- YSc3AlN5 (Cm, No. 8), biaxially strained by -0.5% in the (010) plane: DFT-PBEsol εzz (z normal to the (010) plane) 0.321 %